First-principles data

Task: estimate the HSE06@PBE result for Ge2BiSbTeSe4 in Cm (-1.2% biaxial strain in the (100) plane).
Answer: theoretical min. direct gap 0.458 eV